Relaxed structures from a DFT study of interstitial O near the interface of amorphous HfO2 on amorphous Al2O3

They can include metastable forms and reference structures, such as a clean host or a free molecule. Learned potentials proposed many of the starting structures, and made any amorphous part.

A periodic cell (Al52Hf40O159, charge +1, net moment 1 μB), relaxed in r2SCAN:
251
Lattice="11 0 0 0 11 0 0 0 23.3476" pbc="T T T"
Al 3.325 7.15 0.051
O 0.761 4.492 0.155
Hf 0.068 6.529 0.274
Hf 1.215 9.472 0.317
Hf 4.693 2.235 0.447
O 9.674 3.069 0.515
O 3.774 5.431 0.549
O 2.449 0.135 0.571
O 7.117 7.239 0.639
Hf 8.17 1.835 0.811
Hf 8.061 8.925 1.071
Hf 4.501 9.975 1.052
O 1.776 7.604 1.202
O 10.036 8.191 1.15
O 4.421 7.81 1.382
O 8.606 10.974 1.48
O 7.487 4.948 1.588
O 0.974 1.891 1.683
Hf 5.376 5.762 1.835
O 6.324 9.809 1.806
O 4.421 1.072 2.035
O 5.065 3.699 1.964
O 10.19 5.58 2.015
Hf 0.054 3.713 2.131
O 0.864 9.902 2.311
O 7.07 1.748 2.63
Hf 2.322 0.674 2.769
O 3.443 9.869 2.819
O 1.683 4.361 2.953
Hf 2.893 7.921 3.142
Hf 10.645 8.427 3.127
O 8.449 9.032 3.154
Hf 8.473 5.246 3.319
O 3.917 6.213 3.337
Hf 7.416 10.881 3.359
O 9.558 3.449 3.548
O 6.608 6.419 3.498
Hf 5.287 2.549 3.661
O 1.123 7.244 3.662
O 3.436 1.829 4.114
O 9.423 6.971 4.129
O 7.108 3.96 4.358
O 8.958 0.536 4.522
O 1.256 0.782 4.47
Hf 2.635 4.963 4.518
O 4.556 4.166 4.581
Hf 7.478 7.921 4.705
O 6.352 9.719 4.679
O 10.727 9.186 4.965
Hf 8.396 2.493 5.077
O 6.454 1.544 5.188
O 3.188 8.178 5.213
Hf 10.755 0.097 5.545
O 1.822 3.434 5.543
Hf 5.825 5.509 5.527
O 7.835 6.036 5.719
O 5.766 7.527 5.827
O 1.394 6.004 5.884
O 4.156 0.221 6.032
Hf 4.688 9.285 5.978
Hf 2.602 1.581 6.094
Hf 10.447 7.191 6.055
O 10.28 2.057 6.205
O 10.114 5.112 6.17
O 8.578 8.593 6.208
O 3.945 5.556 6.603
O 1.411 0.016 6.895
O 4.271 2.751 6.855
O 8.15 3.183 6.925
Hf 0.696 4.167 7.053
Hf 5.627 1.224 7.219
Hf 2.644 7.029 7.204
O 0.856 8.235 7.156
O 6.353 5.006 7.456
Hf 8.461 5.117 7.512
O 9.913 10.6 7.466
O 7.718 0.839 7.599
Hf 7.944 9.842 7.589
O 5.902 10.09 7.603
O 3.764 8.725 7.777
O 1.621 2.455 7.858
O 9.592 6.961 7.89
Hf 9.438 1.821 8.111
Hf 4.715 4.176 8.26
O 1.694 5.419 8.325
O 10.107 3.853 8.446
Hf 0.668 9.878 8.416
O 3.892 0.769 8.643
O 5.902 2.551 8.809
O 2.009 7.85 9.133
O 0 0.839 9.393
O 4.101 6.006 9.352
O 8.314 9.247 9.387
Hf 4.284 9.902 9.441
Hf 2.184 1.6 9.621
O 3.325 3.441 9.627
O 8.342 5.511 9.556
O 2.126 10.416 9.809
Hf 9.371 7.382 9.909
O 8.864 2.233 10.013
O 10.889 8.809 10.026
O 5.794 8.494 10.06
Hf 2.34 5.087 10.233
O 1.712 7.199 10.236
O 5.827 0.028 10.394
O 0.854 3.805 10.549
Hf 9.558 4.122 10.552
Hf 5.464 2.074 10.757
O 5.53 4.094 10.937
Hf 4.701 7.076 10.947
O 10.427 6.078 11.063
O 3.54 8.788 11.126
Hf 7.221 9.707 11.104
O 3.646 1.496 11.248
Hf 10.162 0.928 11.309
Hf 1.427 9.038 11.548
O 1.241 1.471 11.631
O 8.374 7.966 11.551
O 8.241 0.329 11.787
O 3.162 6.002 11.949
O 10.167 2.778 12.123
O 8.256 4.457 12.099
O 6.229 6.505 12.114
Al 0.873 3.229 12.245
Al 6.529 4.736 12.159
O 10.897 10.188 12.196
O 6.401 2.1 12.63
Al 2.706 1.248 12.75
Al 10.721 6.304 12.806
O 1.069 7.51 12.896
Al 7.518 7.399 13.033
O 6.782 9.146 13.023
O 0.642 4.819 13.121
O 2.095 10.438 13.203
Al 8.065 1.389 13.333
O 2.248 2.959 13.367
O 9.06 6.381 13.611
Al 2.723 6.626 13.621
O 4.185 0.666 13.67
O 9.774 0.798 13.715
O 6.585 4.597 13.931
Al 0.27 10.738 13.931
Al 8.371 4.583 14.035
O 3.54 8.215 13.968
Al 5.571 1.598 14.145
O 8.593 2.844 14.323
Al 3.556 10.033 14.286
O 4.359 5.882 14.442
O 6.962 0.532 14.523
Al 1.507 4.12 14.701
Al 6.796 9.77 14.692
O 6.74 7.329 14.767
O 0.856 1.239 14.879
Al 10.181 2.157 14.938
Al 4.885 7.546 15.015
O 1.949 5.865 15.087
Al 5.345 4.624 15.153
O 10.797 9.668 15.246
O 5.141 9.521 15.314
O 5.174 2.815 15.393
O 10.808 3.844 15.352
O 8.198 9.211 15.623
O 8.418 5.226 15.831
O 3.018 10.803 15.795
Al 8.192 7.327 15.914
O 2.376 3.212 16.005
Al 2.172 1.357 16.057
O 9.966 7.103 16.236
O 9.647 1.23 16.35
Al 9.305 10.429 16.379
Al 10.234 5.209 16.467
Al 0.047 8.472 16.53
O 4.288 7.339 16.676
Al 2.277 6.277 16.829
O 5.827 4.907 16.892
Al 4.32 10.307 17.014
Al 5.488 2.395 17.158
O 1.617 7.938 17.171
O 5.279 0.725 17.349
Al 7.612 4.67 17.344
O 7.228 2.86 17.361
O 0.724 5.519 17.371
O 7.344 7.175 17.502
Al 8.495 1.668 17.578
O 7.992 10.991 17.614
O 10.326 9.7 17.659
O 2.479 1.556 17.762
Al 2.529 3.398 17.797
Al 5.594 7.617 17.821
O 3.186 5.183 17.915
O 9.588 4.387 17.961
O 5.51 9.335 18.035
O 2.952 10.072 18.223
O 4.402 3.168 18.427
Al 4.894 4.979 18.473
Al 2.111 8.66 18.714
Al 6.854 10.258 18.704
O 1.166 3.547 18.967
Al 0.154 5.048 19.046
O 9.114 2.062 19.148
O 7.606 5.131 19.084
O 5.308 6.583 19.192
Al 2.685 0.509 19.267
Al 8.009 6.98 19.277
Al 10.69 10.379 19.253
O 9.728 6.881 19.53
O 7.659 8.871 19.504
O 0.854 0.635 19.565
Al 8.812 3.847 19.603
O 0.673 8.99 19.701
O 1.117 6.248 19.996
O 3.056 7.915 19.97
O 6.699 0.435 20.106
Al 0.999 2.305 20.211
O 2.751 1.99 20.305
O 5.358 4.431 20.293
Al 3.981 3.203 20.405
O 9.448 10.791 20.406
Al 8.26 1.285 20.546
Al 0.007 7.554 20.481
O 10.265 4.227 20.559
O 3.772 10.64 20.564
Al 2.692 6.304 20.807
O 7.84 3.051 20.894
Al 5.729 6.094 20.997
O 7.272 6.985 21.014
O 2.988 4.524 21.146
Al 7.263 8.726 21.209
Al 3.99 8.884 21.16
Al 5.284 0.291 21.274
O 5.064 2.232 21.452
O 5.676 9.371 21.526
Al 6.378 3.49 21.667
O 4.331 6.963 21.743
O 0.485 2.407 21.924
Al 9.559 10.638 22.148
O 0.106 8.087 22.197
O 8.481 1.011 22.326
Al 10.387 3.866 22.352
O 6.393 5.1 22.437
O 8.407 9.308 22.438
O 1.954 6.338 22.464
O 9.46 5.545 22.735
O 3.143 8.959 22.808
Al 2.517 4.545 22.919
O 0.113 10.955 22.881
O 5.168 0.346 23.061
Al 1.353 1.523 23.288
O 6.614 2.712 23.319
O 2.83 2.776 23.258
Al 7.791 5.725 23.334

A periodic cell (Al52Hf40O159, charge +1, net moment 1 μB), relaxed in r2SCAN:
251
Lattice="11 0 0 0 11 0 0 0 23.3476" pbc="T T T"
Al 3.315 7.161 0.037
O 0.758 4.516 0.153
Hf 0.058 6.557 0.244
Hf 1.2 9.501 0.343
Hf 4.7 2.298 0.449
O 9.676 3.084 0.511
O 3.76 5.451 0.546
O 2.427 0.168 0.553
O 7.121 7.256 0.638
Hf 8.183 1.838 0.803
Hf 4.516 9.994 0.994
O 10.062 8.237 1.142
Hf 8.073 8.943 1.074
O 1.751 7.609 1.18
O 4.426 7.828 1.348
O 8.606 10.98 1.481
O 7.486 4.974 1.594
O 0.982 1.933 1.682
Hf 5.371 5.819 1.846
O 6.325 9.827 1.795
O 4.415 1.149 2.023
O 5.076 3.755 1.962
O 10.194 5.647 2.021
Hf 0.07 3.767 2.142
O 0.884 9.869 2.356
O 7.08 1.765 2.632
O 3.447 9.931 2.693
Hf 2.343 0.718 2.757
O 1.66 4.399 3.022
Hf 2.899 7.99 3.085
Hf 10.665 8.336 3.135
O 8.446 9.025 3.161
Hf 8.444 5.263 3.331
O 3.917 6.275 3.335
Hf 7.395 10.885 3.355
O 9.547 3.479 3.535
O 6.598 6.452 3.502
Hf 5.29 2.617 3.658
O 1.175 7.18 3.693
O 3.473 1.824 4.139
O 9.42 6.966 4.183
O 7.085 3.97 4.347
O 8.96 0.552 4.499
O 1.254 0.85 4.451
O 4.509 4.21 4.602
Hf 2.607 5.134 4.574
Hf 7.459 7.933 4.728
O 6.338 9.742 4.699
Hf 8.383 2.509 5.046
O 3.197 8.463 5.009
O 10.763 9.157 4.968
O 6.444 1.563 5.174
Hf 10.754 0.099 5.478
O 1.883 3.506 5.556
Hf 5.729 5.544 5.605
O 7.756 6.045 5.748
O 5.747 7.571 5.855
O 1.331 6.057 6.008
Hf 4.647 9.283 5.999
O 4.172 0.26 6.089
Hf 2.619 1.628 6.08
O 10.055 5.09 6.127
Hf 10.512 7.189 6.074
O 10.287 2.084 6.184
O 8.564 8.62 6.222
O 3.825 5.788 6.489
O 1.43 0.015 6.833
O 8.098 3.173 6.909
O 4.322 2.817 6.984
Hf 0.629 4.131 7.001
Hf 5.649 1.244 7.183
O 0.895 8.223 7.287
O 9.916 10.62 7.413
O 7.726 0.815 7.543
O 6.274 5.044 7.524
Hf 8.417 5.111 7.481
Hf 2.555 6.959 7.55
Hf 7.939 9.827 7.612
O 5.886 10.101 7.683
O 1.605 2.435 7.83
O 3.694 8.691 7.825
O 9.578 6.935 7.854
Hf 9.434 1.793 8.076
Hf 0.687 9.951 8.349
O 10.065 3.809 8.417
O 1.47 5.385 8.377
Hf 4.825 4.077 8.549
O 3.901 0.79 8.685
O 5.982 2.43 8.89
O 3.989 6.034 9.277
O 0.013 0.81 9.366
O 8.466 9.254 9.402
Hf 4.319 9.904 9.391
O 8.368 5.493 9.546
Hf 2.219 1.678 9.608
O 3.167 3.581 9.658
O 1.966 7.427 9.85
O 2.154 10.352 9.762
Hf 9.423 7.298 9.865
O 0.057 8.611 9.94
O 8.865 2.17 9.996
O 5.874 8.442 10.003
Hf 2.114 5.251 10.27
O 5.861 10.945 10.445
O 0.81 3.748 10.52
Hf 9.581 4.047 10.511
Hf 5.609 1.926 10.826
O 5.586 4.054 10.775
Hf 4.708 7.065 10.879
O 10.573 6.008 10.978
O 3.661 8.808 11.13
Hf 7.29 9.617 11.085
O 3.728 1.581 11.226
Hf 10.195 0.887 11.295
Hf 1.547 8.952 11.409
O 8.428 7.87 11.515
O 1.298 1.455 11.581
O 8.256 0.286 11.77
O 3.192 6.036 11.915
O 8.259 4.414 12.048
O 10.186 2.76 12.088
Al 6.532 4.691 12.083
O 6.233 6.458 12.055
O 10.988 10.128 12.08
Al 0.901 3.179 12.217
Al 2.78 1.223 12.701
O 6.478 2.117 12.661
Al 10.771 6.262 12.748
O 1.119 7.455 12.794
Al 7.55 7.312 12.999
O 6.87 9.076 13.009
O 0.728 4.793 13.067
O 2.179 10.47 13.13
Al 8.134 1.355 13.309
O 2.238 2.875 13.388
O 4.291 0.631 13.595
O 9.886 0.825 13.581
O 9.113 6.3 13.553
Al 2.73 6.615 13.592
Al 0.36 10.678 13.843
O 6.588 4.553 13.874
O 3.554 8.194 13.949
Al 8.382 4.533 13.99
Al 5.64 1.564 14.16
Al 3.598 10.021 14.243
O 8.627 2.802 14.303
O 4.376 5.837 14.416
O 7.031 0.479 14.496
Al 1.538 4.096 14.68
O 6.767 7.256 14.732
Al 6.801 9.721 14.662
O 0.842 1.122 14.947
Al 10.22 2.103 14.912
O 10.263 9.642 14.928
Al 4.897 7.502 14.984
Al 5.377 4.59 15.134
O 1.968 5.847 15.068
O 0.727 9.283 15.168
O 10.835 3.805 15.308
O 5.16 9.479 15.276
O 5.222 2.764 15.41
O 8.429 5.191 15.801
O 8.067 9.177 15.752
O 3.133 10.857 15.753
Al 8.177 7.298 15.928
Al 2.197 1.339 16.048
O 2.393 3.189 15.994
O 9.96 7.087 16.228
O 9.586 1.194 16.297
Al 10.245 5.17 16.432
Al 9.193 10.408 16.431
O 4.293 7.284 16.643
Al 0.123 8.362 16.585
Al 2.327 6.234 16.818
O 5.84 4.883 16.878
Al 4.339 10.302 17.005
Al 5.525 2.361 17.186
Al 7.626 4.679 17.342
O 0.741 5.473 17.328
O 1.662 7.842 17.268
O 5.372 0.672 17.422
O 7.251 2.858 17.383
O 7.33 7.118 17.499
O 10.405 9.72 17.544
Al 8.534 1.689 17.59
O 8.027 0.009 17.702
O 2.53 1.541 17.749
Al 2.554 3.374 17.788
Al 5.583 7.584 17.801
O 9.593 4.384 17.943
O 3.206 5.14 17.918
O 5.486 9.296 18.004
O 2.949 10.072 18.192
O 4.434 3.138 18.43
Al 4.918 4.952 18.474
Al 2.138 8.66 18.735
Al 6.775 10.3 18.684
O 1.176 3.522 18.946
Al 0.183 5.026 19.017
O 7.614 5.129 19.088
O 9.166 2.072 19.156
O 5.295 6.57 19.183
Al 10.696 10.382 19.2
Al 2.697 0.505 19.257
Al 7.985 6.993 19.279
O 0.862 0.633 19.532
O 9.705 6.94 19.5
O 7.587 8.888 19.483
Al 8.824 3.858 19.604
O 0.666 8.995 19.662
O 1.113 6.257 19.961
O 3.062 7.929 19.994
O 6.693 0.447 20.118
Al 0.999 2.295 20.204
O 2.753 1.986 20.301
O 5.358 4.434 20.289
Al 3.977 3.209 20.411
O 9.458 10.774 20.372
Al 8.273 1.28 20.533
O 10.279 4.253 20.547
Al 10.998 7.563 20.455
O 3.793 10.643 20.54
Al 2.685 6.311 20.793
O 7.847 3.047 20.875
Al 5.723 6.098 20.998
O 7.257 7.003 21.006
O 2.981 4.535 21.133
Al 7.246 8.747 21.202
Al 3.995 8.894 21.177
Al 5.284 0.323 21.281
O 5.067 2.253 21.448
O 5.668 9.393 21.583
Al 6.393 3.496 21.657
O 4.335 6.972 21.745
O 0.482 2.419 21.912
Al 9.566 10.623 22.119
O 0.084 8.098 22.167
O 8.502 1.01 22.309
Al 10.384 3.88 22.349
O 6.401 5.107 22.425
O 1.945 6.354 22.44
O 8.403 9.312 22.428
O 9.45 5.552 22.725
O 3.125 8.976 22.803
Al 2.511 4.568 22.913
O 0.098 10.961 22.88
O 5.167 0.405 23.057
O 2.828 2.804 23.244
Al 1.351 1.555 23.287
O 6.634 2.728 23.311
Al 7.787 5.736 23.338

A periodic cell (Al52Hf40O159, charge +1, net moment 1 μB), relaxed in r2SCAN:
251
Lattice="11 0 0 0 11 0 0 0 23.3476" pbc="T T T"
Al 3.303 7.168 0.015
O 0.757 4.519 0.153
Hf 0.054 6.554 0.243
Hf 1.185 9.5 0.34
Hf 4.696 2.305 0.44
O 2.417 0.168 0.548
O 9.675 3.083 0.515
O 3.757 5.459 0.527
O 7.13 7.255 0.641
Hf 8.175 1.846 0.812
Hf 4.517 9.996 0.976
Hf 8.076 8.944 1.081
O 1.752 7.602 1.165
O 10.065 8.237 1.156
O 4.423 7.833 1.325
O 8.605 10.985 1.486
O 7.484 4.967 1.594
O 0.986 1.934 1.684
Hf 5.36 5.822 1.841
O 6.324 9.831 1.791
O 4.405 1.159 2.014
O 5.068 3.763 1.961
O 10.189 5.648 2.023
Hf 0.072 3.766 2.143
O 0.897 9.847 2.367
O 7.068 1.765 2.635
O 3.457 9.935 2.677
Hf 2.345 0.714 2.753
O 1.657 4.391 3.031
Hf 2.897 7.996 3.063
Hf 10.671 8.315 3.151
O 8.444 9.021 3.171
Hf 8.441 5.259 3.325
O 3.912 6.278 3.318
Hf 7.395 10.884 3.359
O 9.549 3.479 3.541
O 6.604 6.447 3.51
Hf 5.285 2.624 3.655
O 1.189 7.16 3.686
O 3.475 1.822 4.138
O 9.417 6.954 4.202
O 7.091 3.973 4.361
O 8.96 0.561 4.503
O 1.255 0.847 4.454
O 4.509 4.219 4.601
Hf 2.598 5.149 4.578
Hf 7.458 7.928 4.739
O 6.34 9.738 4.7
O 3.194 8.481 4.982
O 10.76 9.148 4.979
Hf 8.386 2.515 5.062
O 6.449 1.565 5.179
Hf 10.749 0.094 5.478
O 1.888 3.51 5.565
Hf 5.732 5.538 5.622
O 7.751 6.052 5.793
O 5.738 7.565 5.85
O 1.309 6.048 6.023
Hf 4.641 9.276 5.988
O 4.175 0.256 6.083
Hf 2.62 1.623 6.073
Hf 10.476 7.18 6.114
O 10.289 2.085 6.207
O 10.036 5.082 6.162
O 8.562 8.606 6.247
O 3.813 5.802 6.466
O 1.43 0.007 6.836
O 8.09 3.165 6.932
O 4.326 2.811 6.985
Hf 0.62 4.115 7.008
Hf 5.659 1.233 7.174
O 0.884 8.207 7.299
O 9.915 10.611 7.408
Hf 8.41 5.103 7.524
O 7.729 0.798 7.567
O 6.263 5.04 7.554
Hf 2.545 6.938 7.56
Hf 7.947 9.809 7.649
O 5.887 10.092 7.677
O 1.609 2.42 7.834
O 3.693 8.673 7.816
O 9.57 6.925 7.91
Hf 9.428 1.792 8.1
Hf 0.677 9.94 8.34
O 10.058 3.8 8.445
O 1.474 5.352 8.394
Hf 4.821 4.047 8.559
O 3.906 0.776 8.668
O 5.986 2.407 8.891
O 3.983 6.007 9.245
O 0.001 0.783 9.379
O 8.509 9.269 9.44
Hf 4.337 9.894 9.366
Hf 2.231 1.647 9.595
O 8.393 5.47 9.603
O 3.17 3.553 9.695
O 2.166 10.335 9.744
O 1.979 7.397 9.848
Hf 9.463 7.265 9.945
O 0.079 8.595 9.95
O 8.888 2.162 10.037
O 5.915 8.432 9.961
Hf 2.107 5.227 10.292
O 5.878 10.929 10.429
O 0.801 3.706 10.509
Hf 9.602 4.04 10.568
Hf 5.616 1.902 10.827
O 5.598 4.035 10.767
Hf 4.755 7.047 10.812
O 10.576 5.995 11.116
O 3.69 8.777 11.102
Hf 7.299 9.608 11.096
O 3.743 1.507 11.22
Hf 10.195 0.854 11.307
Hf 1.566 8.959 11.384
O 8.415 7.87 11.534
O 1.318 1.391 11.566
O 8.249 0.283 11.789
O 3.295 5.988 11.878
O 8.253 4.365 12.087
Al 6.529 4.673 12.083
O 6.237 6.442 12.053
O 10.977 10.104 12.102
O 10.234 2.703 12.159
Al 0.957 3.111 12.187
Al 2.787 1.139 12.693
O 6.457 2.105 12.671
O 1.252 7.441 12.722
O 0.89 4.735 13.016
Al 10.871 6.245 12.973
Al 7.543 7.301 13.018
O 6.844 9.06 13.017
O 2.156 10.395 13.186
Al 8.115 1.327 13.339
O 2.305 2.792 13.358
Al 2.801 6.64 13.468
O 4.292 0.568 13.594
O 9.085 6.3 13.572
O 9.822 0.716 13.679
O 6.54 4.564 13.88
O 3.61 8.175 13.938
Al 0.319 10.64 13.887
Al 8.351 4.522 14.009
Al 5.614 1.543 14.158
O 8.614 2.783 14.312
Al 3.614 9.991 14.266
O 6.996 0.473 14.51
O 4.225 5.789 14.526
Al 1.549 3.958 14.615
Al 6.803 9.717 14.668
O 6.706 7.243 14.762
O 0.873 1.157 14.89
Al 10.219 2.094 14.906
O 0.423 6.389 14.924
O 1.869 5.939 14.999
Al 4.878 7.496 15.034
Al 5.339 4.559 15.149
O 10.791 9.569 15.186
O 10.871 3.765 15.277
O 5.166 9.457 15.328
O 5.195 2.745 15.401
O 8.176 9.177 15.623
O 8.45 5.187 15.773
O 3.099 10.824 15.759
Al 2.199 1.34 16.034
O 2.445 3.212 15.964
Al 8.111 7.336 15.975
O 9.653 1.185 16.313
Al 10.327 5.291 16.343
Al 9.307 10.389 16.366
O 9.791 7.144 16.502
Al 0.023 8.403 16.505
O 4.196 7.302 16.685
O 5.863 4.871 16.859
Al 2.385 6.336 16.91
Al 4.309 10.318 17.035
Al 5.533 2.357 17.173
O 1.61 7.945 17.18
O 7.269 2.832 17.323
Al 7.683 4.631 17.294
O 0.819 5.508 17.31
O 5.355 0.678 17.4
O 7.223 7.194 17.511
Al 8.529 1.639 17.558
O 10.379 9.722 17.623
O 8.008 10.968 17.609
O 2.524 1.566 17.73
Al 2.567 3.399 17.772
O 9.65 4.428 17.909
O 3.251 5.146 17.907
Al 5.503 7.614 17.857
O 5.435 9.321 18.064
O 2.908 10.106 18.2
O 4.456 3.137 18.423
Al 4.972 4.934 18.476
Al 2.066 8.704 18.716
Al 6.793 10.3 18.669
O 1.195 3.546 18.923
Al 0.188 5.039 18.97
O 7.617 5.125 19.021
O 9.127 2.079 19.124
O 5.255 6.558 19.2
Al 10.679 10.407 19.231
Al 2.672 0.538 19.262
Al 7.972 7.01 19.253
O 0.844 0.673 19.537
O 7.6 8.91 19.488
Al 8.846 3.872 19.573
O 9.675 6.929 19.557
O 0.65 9.023 19.717
O 1.108 6.282 19.924
O 3.049 7.95 19.937
O 6.69 0.47 20.09
Al 0.986 2.342 20.201
O 2.745 2.018 20.293
O 5.385 4.429 20.29
Al 3.987 3.219 20.405
O 9.441 10.815 20.392
Al 8.262 1.306 20.532
O 10.31 4.225 20.528
Al 10.981 7.568 20.467
O 3.777 10.67 20.536
Al 2.68 6.33 20.764
O 7.873 3.084 20.88
Al 5.703 6.103 21.006
O 7.229 7.005 20.979
O 2.994 4.554 21.113
Al 3.972 8.915 21.145
Al 7.236 8.749 21.197
Al 5.283 0.331 21.265
O 5.075 2.261 21.443
O 5.653 9.402 21.557
Al 6.404 3.508 21.657
O 4.309 6.991 21.721
O 0.481 2.42 21.919
Al 9.537 10.645 22.135
O 0.073 8.094 22.182
O 8.463 1.024 22.317
Al 10.378 3.877 22.346
O 6.386 5.121 22.434
O 1.932 6.354 22.415
O 8.388 9.316 22.431
O 9.445 5.542 22.718
O 3.106 8.983 22.781
Al 2.508 4.576 22.893
O 0.074 10.963 22.896
O 5.167 0.412 23.046
O 2.827 2.812 23.23
Al 1.349 1.558 23.287
O 6.631 2.745 23.314
Al 7.785 5.731 23.342
